Calculated properties

| Crystal | Space group | System | Theory | Result | lab value |
|---|---|---|---|---|---|
| monoclinic zirconium manganese oxide ZrMnO4 | P21/c, no. 14 | - | HSE06 hybrid DFT | calculated band gap Eg 2.32 eV | - |
| rhombohedral intermetallic EuCa6 | R-3, no. 148 | +1.2% biaxial strain in the (0001) plane | GGA-PBEsol | lattice constant a 16.32 Å; cell parameter along the c axis 3.706 Å; calculated density 2.286 g cm⁻³; mean distance to the closest neighbouring atom 3.706 Å; minimum distance from Eu to its nearest neighbors 3.706 Å; maximum first-shell bond length around europium 3.767 Å | - |
| NbMo | Imm2 | - | PET-OMAD-S (machine-learned potential) | shear modulus (VRH average) 62.30 GPa; Hill Young's modulus EH 169.4 GPa; Poisson's ratio (Voigt–Reuss–Hill average) 0.359; aggregate compressional wave velocity VP 5.436 km s⁻¹; polycrystalline transverse sound velocity 2.547 km s⁻¹; elastic-constant Debye temperature TD 336.5 K | Nb0.5Mo0.5 (alloy, bcc, Im-3m): Debye temperature 380 K (calorimetric) |
| tetragonal Rb2GeClBr5 | I4mm, no. 107 | +0.8% biaxial strain in the (001) plane | HSE06 hybrid DFT | calculated band gap Eg 2.19 eV | - |